Calculated properties

BEEF-vdW predicts that Pt$_{5}$Se$_{6}$Te$_{4}$ (P$\bar{3}$m1) has a mean density of states in a window of roughly ±0.4 eV centred on E$_{F}$ of 0.373 states/eV per atom. HSE06 gives VTi$_{3}$C$_{3}$N (Cm) a calculated VBM–CBM gap of 0.00 eV. GGA-PBEsol predicts that a neutral hafnium vacancy defect (Vac$_{\mathrm{Hf}}$) (site 2 of 2) in ZrHf$_{3}$N$_{4}$ (P$\bar{6}$m2) (32-site supercell, all Δμ = 0 relative to the elemental phases) has an E$_{form}$ of 4.27 eV. GGA-PBEsol predicts that a neutral tantalum antisite on the aluminum site (Ta$_{\mathrm{Al}}$) in Al$_{2}$Ta$_{5}$TiC$_{4}$ (P$\bar{3}$m1) (48-site supercell, all Δμ = 0 relative to the elemental phases) has an E$_{form}$ of 1.45 eV.